clean Mo(110) surface, full inhibitor layer of benzenethiol (bound by PhSH → C6H5* + S* + ½ H2), 1.54 nm² cell, 2.0 molecules per nm²
functional: RPBE//r2SCAN+rVV10
remark: r2SCAN+rVV10 missed its lab check on layers' densities and losses; the first product reacted further; this form may be reached only by further steps
mean reaction energy per molecule: -2.97 eV
reaction energy of putting back the most weakly held molecule: -2.23 eV